Calculated properties

P hopping along O-Si⁴⁺-O at a Si(110)/SiO2 interface, model C (around 4: Si-O-Si 129° and 130°) at -6.0% strain | HSE06 (VASP, on relaxed structures, arrangements: 3) | ΔE$_f$ referenced to the same atom in the Si crystal 4.18 eV | ΔE of the hop -0.425 eV
Si migration along O-Si⁴⁺-O at the Si(110)/SiO$_2$ interface under +1.1% strain (model A, around site 8, Si-O-Si angles 129° and 153°) | HSE06 | ΔE$_f$ referenced to the same atom in the Si crystal 3.67 eV | ΔE of the hop -0.119 eV
Pb hopping along Si¹⁺-Si¹⁺-O at a Si(110)/SiO2 interface, model A (entry 30: Si-Si 2.36 Å, Si-O-Si 143°) at +4.0% strain | PET-MAD (a learned potential) | ΔE$_f$ referenced to the same atom in the Si crystal 1.22 eV | ΔE of the hop 0.803 eV